{"formula": "ZnIn2Se4", "sg": "Fd-3m, No. 227", "xc": "DFT-r2SCAN", "ΔE (vs. Aem2 phase) [meV/atom]": 32.8}